First-principles data

With HSE06, we obtain for Ge substituting for Al (GeAl) in TaIrCoAl [#160] (1 in 8) a calculated largest Eg near the Fermi energy of 1.063 eV and a calculated gap between the highest occupied and lowest unoccupied levels of 0.000 eV.